Computed values

At the DFT-HSE06 level, a sheet of MoSTe (P-3m1) (3 layers) (remark: doubtful) shows a conduction band minimum below the vacuum level of 3.42 eV.
At the r²SCAN+rVV10 level, orthorhombic lithium selenoindate(010) surface (4.3 Å film) shows a conduction band minimum below the vacuum level of 3.73 eV.
At the DFT-PBEsol level, the (11-20) surface of Ga2AlSbAs2 (P3m1) (8.3 Å film) shows a conduction band minimum below the vacuum level of 4.13 eV.
At the HSE03 level, an isolated sheet of 1T-stannic selenide (2 layers) shows a conduction band minimum below the vacuum level of 5.22 eV. When SnSe2 (P-3m1) is measured, the electron affinity is 5.18 eV (n-type).
According to revPBE+D3(BJ), an isolated sheet of Ga6Te5Se (remark: doubtful) has a conduction band minimum below the vacuum level of 3.43 eV.
According to DFT-HSE06, the (001) surface of CuTaS3 (Pnma) (11.7 Å film) has a conduction band minimum below the vacuum level of 4.96 eV.
At the DFT-PBEsol level, the (11-20) surface of InGa2Sb3 (P3m1) (8.8 Å film) shows a conduction band minimum below the vacuum level of 4.00 eV.
At the DFT-HSE06 level, a sheet of ZrSnS4 (P2/m) (1 layer) shows a conduction band minimum below the vacuum level of 6.04 eV.
At the HSEsol level, a (110) film of ZnO (about 9 Å thick, with Mg for the outermost Zn) shows a conduction band minimum below the vacuum level of 3.11 eV.
According to r²SCAN+rVV10, an isolated sheet of ordered W0.5Mo0.5O3 (Pmc21) (1 layer) (remark: doubtful) has a conduction band minimum below the vacuum level of 7.66 eV.
According to PW91, HgCdSTe(11-20) surface (R3m) (8.7 Å film) has a conduction band minimum below the vacuum level of 4.27 eV.
According to DFT (LDA), an isolated sheet of PbGeBr2I2 (P2/m) (2 layers) has a conduction band minimum below the vacuum level of 4.40 eV.
At the DFT-PBEsol level, chalcopyrite SnMgAs2(110) surface (6.5 Å film) shows a conduction band minimum below the vacuum level of 4.69 eV.
According to DFT (LDA), AlBAsSb(11-20) surface (R3m) (5.8 Å film) has a conduction band minimum below the vacuum level of 4.18 eV.
At the DFT-r2SCAN level, CaGeSi(11-20) surface (R3m) (9.8 Å film) shows a conduction band minimum below the vacuum level of 3.15 eV.
At the DFT-PBE level, an isolated sheet of WSSe (R3m) (3 layers) (remark: doubtful) shows a conduction band minimum below the vacuum level of 5.14 eV.